Computed values

Task: estimate the HISS result for HfN3NbV (P312).
Answer: N(E) within ~0.4 eV of EF 0.213 states/eV per atom, spin polarisation in the vicinity of the Fermi level -76.98 % and max. atomic spin moment ms 2.039 Bohr magnetons

Task: estimate the DFT (r2SCAN) result for C2TiV2 (C2/m).
Answer: N(E) within ~0.4 eV of EF 0.417 states/eV per atom and maximum zone-centre phonon frequency ω_max of the modelled cell 714.0 1/cm

Task: estimate the rev-vdW-DF2 result for MnPb2 (I4/mcm) (remark: not the ground state).
Answer: N(E) within ~0.4 eV of EF 0.794 states/eV per atom, spin polarisation in the vicinity of the Fermi level -30.71 % and max. atomic spin moment ms 3.251 Bohr magnetons

Task: estimate the DFT (PBEsol) result for CrRh (P4/mmm).
Answer: N(E) within ~0.4 eV of EF 1.075 states/eV per atom

Q: What does vdW-DF give for CrMo2Pt6Zn3 (Cmmm) (remark: not the ground state)?
A: The N(E) within ~0.4 eV of EF is 0.554 states/eV per atom, the spin polarisation in the vicinity of the Fermi level is 30.23 % and the max. atomic spin moment ms is 2.857 Bohr magnetons.

Task: estimate the DFT (r2SCAN) result for SiTiZr (P4/nmm).
Answer: N(E) within ~0.4 eV of EF 0.776 states/eV per atom

Q: What does DFT (PBEsol) give for MoN6Zr5 (P-3m1)?
A: The N(E) within ~0.4 eV of EF is 0.441 states/eV per atom, the arithmetic mean of the Voigt and Reuss shear moduli is 143.5 GPa, the aggregate Young's modulus Y (VRH) is 367.9 GPa, the elastic stiffness constant C11 is 449.9 GPa, the elastic stiffness constant C12 is 178.2 GPa and the elastic stiffness constant C13 is 210.2 GPa.

Q: What does r2SCAN+D4 give for Zn2Si (Fm-3m) (remark: doubtful)?
A: The N(E) within ~0.4 eV of EF is 0.222 states/eV per atom.

Task: estimate the WC result for cubic Bi2Pt.
Answer: N(E) within ~0.4 eV of EF 0.404 states/eV per atom

Q: What does DFT (PBEsol) give for Fe2Zn2OS3 (C222)?
A: The N(E) within ~0.4 eV of EF is 0.672 states/eV per atom, the arithmetic mean of the Voigt and Reuss shear moduli is 15.19 GPa, the aggregate Young's modulus Y (VRH) is 42.42 GPa, the maximum zone-centre phonon frequency ω_max of the modelled cell is 422.9 1/cm, the max. atomic spin moment ms is 2.259 Bohr magnetons and the polycrystalline Poisson's ratio ν (Hill average) is 0.396.

Q: What does optB86b-vdW give for CuHgLiPbTe4 (I-4)?
A: The N(E) within ~0.4 eV of EF is 0.327 states/eV per atom.

Task: estimate the WC result for Al2AsGaInSb3 (Cm).
Answer: N(E) within ~0.4 eV of EF 0.453 states/eV per atom

Q: What does hybrid DFT (HSE06) give for Al3InZn (Cm)?
A: The N(E) within ~0.4 eV of EF is 0.348 states/eV per atom.

Q: What does AM05 give for C4SiTiV2 (Pmm2)?
A: The N(E) within ~0.4 eV of EF is 0.465 states/eV per atom and the mixing energy relative to TiSi3C4 and TiV3C4 in the Pmm2 structure is 71.79 meV per atom.

Task: estimate the r2SCAN+D3(BJ)-ATM result for Zr3ScV4Ge4 (I4mm).
Answer: N(E) within ~0.4 eV of EF 0.599 states/eV per atom

Q: What does DFT (r2SCAN) give for Ti4CN (Cmmm)?
A: The N(E) within ~0.4 eV of EF is 0.534 states/eV per atom and the maximum zone-centre phonon frequency ω_max of the modelled cell is 689.6 1/cm.